r2SCAN+rVV10 predicts that the (001) surface of Na3BN2 [P21/c] has an ionization potential of 2.6 eV.

DFT-r2SCAN gives DyTl [Pm-3m, No. 221] (remark: 4f moments left out) a net magnetic moment of 0.0 μB per atom.